DFT results

Al1 Ni1 Rh1 Zn1 (F-43m)
functional: r2SCAN meta-GGA
Ni 3d PDOS per atom integrated over occupied states: 9.0
occupied Ni 3d band centre relative to E_F: -2.19 eV
Rh 4d PDOS per atom integrated over occupied states: 8.7
occupied Rh 4d band centre relative to E_F: -3.19 eV
Zn 3d PDOS per atom integrated over occupied states: 9.9
occupied Zn 3d band centre relative to E_F: -7.67 eV

CaAlNpO6 (P-31c)
functional: r2SCAN meta-GGA
first-neighbor distance r(Al–O): 1.91 angstrom
first-neighbor distance r(Np–O): 2.01 angstrom
first-neighbor distance r(Ca–O): 2.38 angstrom